First-principles data

1. unmodified copper (110), ordered monolayer of the phosphonic acid C6H7O3P (R-PO(OH)2 → RPO3H* + ½ H2, R = phenyl), 2-molecule cell, 4.46 molecules/nm²: rev-vdW-DF2 (remark: this kind of calculation missed its lab check; such tilts were far too large; a proton has passed between the heads, so the equation gives their average form) average chain tilt angle with respect to the surface normal 18 °
2. HfZrO4 (Pc, #7), (C_O–Sc_Hf) defect complex, polar orthorhombic phase, Hf and Zr in alternate (001) planes, charge -1, at a 3-fold site of O, C1 symmetry, local vibrational mode: the only one, mainly a stretch of O-C: PBEsol at r2SCAN's lattice (remark: its lab check passed, but had no case like this; may lie within the host's longitudinal optical band) harm. freq. 856 cm-1
3. amorphous indium-gallium oxide (1:5 In:Ga), Ga atom (bonded to 4 O; 1.88 Å from the defect) at an O vacancy (charge +2; the missing O was bonded to 1 In and 2 Ga; nearest metals Ga at 1.9 Å, In at 2.2 Å, Ga at 2.3 Å, Ga at 3.2 Å and Ga at 3.3 Å): DFT-r2SCAN (remark: such values missed their lab check; a learned potential made the glass) ⁷¹Ga quadrupole coupling C_Q (eQV_zz/h) 32.6 MHz, quadrupolar asymmetry parameter ηQ 0.23
4. hexagonal La2O3, (Zr_La–V_La) defect complex, charge state -2: DFT-r2SCAN net Bader charge of one oxygen atom located 3.7 Å from the center of the defect, for the lower-valued of 2 kinds of site there -1.43 e, O QTAIM charge (single atom, 3.7 Å from the defect centre, higher-valued of 2 site types there) -1.37 e, Bader atomic charge at a single O site (distance to defect centre: 3.8 Å) -1.38 e, Bader atomic charge at a single O site (distance to defect centre: 4.1 Å) -1.38 e, Bader atomic charge at a single O site (distance to defect centre: 4.2 Å) -1.33 e, Bader atomic charge at a single La site (distance to defect centre: 4.4 Å) 2.08 e
5. one additional C atom incorporated in an amorphous TaN matrix, single model cell, deepest site, distances to Ta of 2.10, 2.10, 2.11, 2.28, 2.34, 2.39 Å: DFT-r2SCAN (remark: a most stable site has a host atom moved to another place, and a lower one may have been missed; a learned potential made the glass) Bader charge on C -1.92 e, rough estimate of the partial volume of carbon 5.1 Å3, maximum host-atom displacement (N atom) 3.95 Å
6. reaction SiBr* + H* → HBr* + Si* on Si/Ti-terminated C54-TiSi2(131) (axes a < b < c): optB88-vdW//rev-vdW-DF2 (remark: not checked against measurements) ΔrE for separately adsorbed species 0.32 eV
7. hydroxylated bixbyite Y2O3(111) surface with 3.1 bridging OH/nm², gain peak (mostly the umbrella of CH3 bonded to Si; the lower in wavenumber of 2 such) in the infrared difference spectrum (after less before, reacting groups only, field normal to the surface, 20 cm-1 line width) of the step O-H* + SiMe3(NMe2) → O-SiMe3* + HNMe2, in-plane cell area of 1.9 nm²: r2SCAN+rVV10 (remark: such values missed their lab check in r2SCAN+rVV10; the product may have lower forms) harm. freq. 1256 cm-1
8. amorphous multicomponent oxide with In, Ga and Zn cations in a mole ratio of 5:1:6, In atom (bonded to 5 O; to 6 O without the defect; 3.91 Å from the defect) at interstitial H (charge -1; as a hydroxyl; nearest metals Zn at 2.3 Å, Zn at 2.4 Å, Zn at 2.5 Å, In at 2.5 Å and Zn at 2.8 Å): DFT-r2SCAN (remark: such values missed their lab check, which had only other elements; a learned potential made the glass; it may ionize in a larger cell; metals trap two of the electrons, and in HSE06 such forms are almost never as stable as charge +1; the sign means little, as η is near 1) QCC C_Q for In-115 153 MHz, quadrupolar asymmetry parameter ηQ 0.93
9. unpassivated β-Ga2O3 (010) surface, etch step *OH + *OH → *O + H2O(g) (H2O forming from OH and a neighbouring OH; once the site has reacted with 2 HCl), simulation cell of 1.37 nm²: r2SCAN+rVV10 (remark: the saddle covers only a later part of the step; the surface is metastable, as it has a lower form; so low a frequency is only rough) TS imaginary frequency (lower bound) 137 cm-1
10. monoclinic HfO2 (P21/c, #14), (F_O–Nb_Hf) defect complex, charge +1, spin 1/2, on the O site with 3 Hf at a mean 2.08 Å, about C1 symmetry, nucleus: Hf with 7 O at 2.04 to 2.25 Å, 3.37 Å from the atom with the most spin: DFT-HSE06 (remark: hardly checked against measurements for such a metal; the isotropic part lacks core polarization) hafnium-177 hyperfine interaction tensor eigenvalue closest to zero 16.5 MHz, intermediate-magnitude principal value of the ¹⁷⁷Hf hyperfine tensor 17.3 MHz, ¹⁷⁷Hf HFC principal value Aii (greatest in magnitude) 18.5 MHz
11. Al2SbAs (P-4m2), interstitial Ti, an ordered alloy: DFT-HSE06 (remark: a lower state may be missing; a further charge may be stable; this method missed its lab check) upper limit of the stable charge-state range 2 e, lowest stable charge state q 0.00 e
12. H interstitial at SiO2/polar GaN interfaces, 1.8 Å into the amorphous SiO2 from interface 1, the Ga face, (0001), of GaN against SiO2, bonded to 1 O at charge +1, bonded to 1 Ga at charge -1: DFT-HSE06 (remark: one site in one model; shallow levels aren't counted) most stable defect charge state with the Fermi energy at the valence-band maximum of GaN 1 e, thermodynamically stable charge state at EF = E_CBM in GaN -1 e
13. V_O defect in the interface region of HfO2 on GaN(0001), Ga-face (0001) GaN/a-HfO2 interface 1, 0.8 Å into the HfO2: DFT-r2SCAN (remark: one site in one model; shallow levels aren't counted; includes a wider rearrangement of the stack; a lower structure may be missing) most stable defect charge state with the Fermi energy at the valence-band maximum of GaN 2 e, thermodynamically stable charge state at EF = E_CBM in GaN 0.00 e
14. CCCHC(CF2)O* dissociating to CCCHC(CF)O* + F* on Al/Cu-terminated θ-CuAl2(101): optB88-vdW//rev-vdW-DF2 (remark: the same calculation in rev-vdW-DF2 missed its lab check) activation energy from the adsorbed reactant 0.47 eV
15. reaction MoF5(g) + 17/4 SiH4(g) → MoSi2(s) + 1/4 SiF4(g) + 2 SiF2(g) + 17/2 H2(g): CCSD(T) with measured sublimation enthalpies and rev-vdW-DF2's formation energy of the solid reaction enthalpy at 298 K -6.64 eV
16. SiO2/Si(001) (model 3), Si dangling bond (backed by three Si, a model of the Pb1 centre) near the interface, 1.0 Å into the Si from interface 1, total charge -1, reaction: Si-H → bare Si + H in a nearby bond: HISS (remark: one path at one site in one model; the bonds that change differ from those named; the same calculation in HSE06 missed its lab check) energy of the transition state relative to the neutral passivated site alone and an electron at the conduction edge of Si 2.66 eV, energy of the final state relative to the neutral passivated site alone and an electron at the conduction edge of Si 2.39 eV
17. a-Si:H with 10 at.% H (H12Si108 model), reaction Si-Si + HCl → Si-Cl + H-Si of one molecule with one Si-Si bond, bond length 2.29 Å at one typical site, Si under attack bonded to 1 H and 3 Si, leaving Si to 4 Si, inclined 103°, 113° and 123° to the bond: PBE0-D3(BJ) on r2SCAN+rVV10 geometries (remark: a learned potential made the glass; the attacked bond doesn't fully break) theoretical HOMO–LUMO gap of the transition-state cell at Γ 2.19 eV, theoretical Eg(Γ) of the product cell 2.10 eV
18. 4-atom Fe nanocluster on the (101) face of α-cristobalite SiO2 carrying 2.4 Me3SiO groups/nm² and 2.4 OH groups/nm², best structure from the search, no reaction with the substrate: rev-vdW-DF2 (remark: the same calculation in r2SCAN+rVV10 missed its lab check; may include a change of the surface itself; an atom lies within the surface; a lower flat form between the capping groups may have been missed; rests on an intact structure that is metastable against reacting with the surface; a cluster changed between flat and heaped in this method; the flat form isn't level) energy per atom to break the cluster up completely into isolated adatoms on the surface 1.92 eV, E_(N−1) + E1 − EN (adsorbed clusters and isolated adatom) 3.11 eV, E/atom above the bulk metal 2.55 eV, cohesive energy per atom of the adsorbed cluster, including its bonding to the surface, vs. free atoms (positive = bound) 2.49 eV, ΔE of fission into supported clusters of size 2 and 2 3.12 eV
19. amorphous gallium-zinc oxide (5:1 Ga:Zn), O atom (bonded to 3 Ga at 1.91 to 2.09 Å), non-defective cell, melt-quench realization 8: r2SCAN with semicore states (remark: such values missed their lab check; a learned potential made the glass) C_Q(¹⁷O) 2.57 MHz
20. N2* on Rh(111) at an EtCp precoverage of 1.9 nm⁻², in-plane cell area 1.57 nm²: r2SCAN+rVV10//rev-vdW-DF2 (remark: the same calculation in rev-vdW-DF2 missed its lab check on clean surfaces; the slab's lower magnetic state isn't used; the clean surface's cell may differ in width) weakening of adsorption relative to the clean surface (positive if weaker) 0.00 eV
21. corundum (Al2O3), (C_O–Ge_Al) defect complex, most stable configuration of each charge state: DD-r2SCAN (remark: not checked against measurements) (-/0) CTL above the VBM 5.74 eV, d(ET − EV)/dp, 0/-1 level 13 meV/GPa, pressure coefficient of EC − ε(0/-1) 38 meV/GPa
22. the reactant complex of the gas-phase protolysis HfI4 + CH3SH → Hf(CH3S)I3 + HI, singlet: ωB97X-D3(BJ) relative entropy at 298 K and 1 bar (vs. separated reactants) -147.0 J/(mol K), q_Hirshfeld (first reactant fragment) -0.21 e
23. AlAs, (H_i–H_i) defect complex, charge 0, nearly D2d symmetry, local vibrational mode: the highest of 3, mainly a stretch of H-H: RPBE at r2SCAN's lattice harmonic mode frequency ω (64-site supercell, Brillouin zone sampled at one point) 3851 cm-1
24. AlP:Cd (F-43m, N_Cd = 7.6×10²⁰ cm⁻³, 3.12% of Al sites), periodically doped with neutral impurities, r2SCAN cell parameters from before doping, excluding SOC: HSE06 on r2SCAN geometries (remark: not checked against measurements) height of the valence-band maximum (VBM) above the Fermi energy 0.109 eV, depth of the Fermi level below the CBM 2.268 eV
25. GaAs, (S_As–V_As) defect complex, total spin moment of 0 μB in the +2 charge state and 1 μB in the +1 charge state: HISS (remark: one charge is never the lowest (negative U); the pair isn't bound at some charges; one vibration describes it poorly; such barriers missed their lab check, and real ones can be far lower) non-radiative electron-capture barrier by Marcus theory, starting from charge state +2 0.05 eV, height of the crossing point above the initial-state minimum in the configuration coordinate diagram, hole capture at q = +1 0.08 eV, Marcus activation energy for hole capture by the defect in charge state +1 0.02 eV
26. an O vacancy near the interface of SiO2 on Si0.75Ge0.25(110) strained to Si, 2.4 Å into the amorphous SiO2 from interface 1, at a site bonded to 2 Si: DFT-r2SCAN (remark: one site in one model; one charge is only metastable; the same calculation in HSE06 missed its lab check) thermodynamic charge-state transition energy (+1/0) from the valence band top of Si0.75Ge0.25 -2.82 eV
27. Ru(0001)-(2×2) with 0.25 ML of O in hcp sites, Hf atom (bonded to 4 N, and to O of the surface) of intact adsorbed Hf(NEt2)4, surface concentration Γ = 0.57 nm⁻²: PBEsol ΔSCF on r2SCAN+rVV10 geometries (remark: its lab check passed, but had no case like this; its calibration, in a metal, may not carry over; less sure for a transition metal in a compound) Hf 4f7/2 binding energy (referenced to the Fermi level, calibrated to one measured line) 14.98 eV
28. amorphous Ga-Zn oxide (Ga:Zn = 2:1), O atom (bonded to 2 Ga and 2 Zn; 2.72 Å from the defect) at an O vacancy (charge 0; the missing O was bonded to 2 Ga and 1 Zn; nearest metals Ga at 1.5 Å, Ga at 1.5 Å, Zn at 2.3 Å, Ga at 2.9 Å and Ga at 3.3 Å): DFT-r2SCAN (remark: such values missed their lab check; a learned potential made the glass) C_Q(¹⁷O) 3.63 MHz, quadrupolar asymmetry parameter ηQ 0.68
29. β-Si3N4 (0001) covered by 6.0 F and 6.0 NH per square nanometre, surface F atom (bonded to Si, and to Al of the adsorbate; level with the adsorbate-free surface's top heavy atom) beside intact adsorbed AlMe3, surface concentration Γ = 0.67 nm⁻²: r2SCAN+rVV10 (remark: at best metastable, as a reacted form is lower) interatomic distance between bonded F and Si atoms 1.63 Å, bond length between surface F and adsorbate Al 2.06 Å
30. reaction Zr(N(CH3)2)3(Cp)* → Zr(CH3NCH2)(N(CH3)2)2(Cp)* + H* on Al-terminated D023-ZrAl3(110): rev-vdW-DF2 (remark: this method missed its lab check) activation energy from the adsorbed reactant 0.68 eV, Ea,app (from the gas-phase reactant) -0.96 eV
31. aqueous Si–N bond breaking in Si(NHSiH3)F2–NHSiH3 (model cluster for silicon nitride) by the HO2⁻ ion without breaking its O–O bond, associative pathway, 3 additional explicit waters, etchant concentration 1 mol/L: PBE0-D3(BJ)/SMD//B3LYP-D4 (remark: this method missed its lab check) G_rel of the reactant complex (RC) at 25 °C, with the infinitely separated reactants set to zero 14.0 kJ mol⁻¹, G(TS1) − G(separated reactants) for Si–O formation at 25 °C 28.4 kJ mol⁻¹, G_rel of the 1st intermediate (adduct, T = 25 °C, referenced to separated reactants) -23.3 kJ mol⁻¹, second-intermediate free energy referenced to the free reactants (adduct, 25 °C) 5.0 kJ mol⁻¹, free energy of the third transition state (Si-N bond breaking) with respect to the isolated reactants at 25 °C 24.2 kJ mol⁻¹, ΔG of the product complex vs. separated reactants (25 °C) -47.8 kJ mol⁻¹
32. As in place of Si at the coincident-lattice interface between the Si-terminated (111) face of CoSi2 and the N-terminated (000-1) face of wurtzite AlN, 1 solute per 1.10 nm², 9:13 surface unit cell match, twist angle 13.9°, AlN strain 0.7% and 0.7%: RPBE (remark: not checked against measurements; an idealized interface, with no sites tried inside the AlN) E_seg at the most stable segregation site, relative to a substitutional site in bulk CoSi2 (negative if bound) -0.50 eV